PBEsol gives RuCuAl$_2$ (Fm$\bar{3}$m) a density of states within about 0.2 eV of the Fermi level of 0.401 states/eV per atom, a mean Fermi velocity of 6.865 10⁵ m/s, a shear modulus (Hill average) of 56.38 GPa, a Young's modulus (Hill average) of 152.7 GPa, an elastic constant C11 of 200.6 GPa and an elastic constant C12 of 162.2 GPa.

HISS predicts that NaBH$_3$ (P$\bar{1}$) has a theoretical smallest direct gap of 6.568 eV.

HSE06 gives boron substituting for carbon (site 1 of 2) in ordered Ge$_{0.5}$Si$_{5.5}$C (Cm) (1/6 substitution) a density of states within about 0.4 eV of the Fermi level of 0.072 states/eV per atom.

B3LYP gives BiSb$_3$SeTe$_5$ (Pm) an onset of strong absorption (10 per μm) of 1.453 eV, a reflectance at 589 nm of 60.94 %, a refractive index at 589 nm of 6.422, an extinction coefficient at 589 nm of 3.267, a refractive index at 193 nm of 0.809 and an extinction coefficient at 193 nm of 1.556.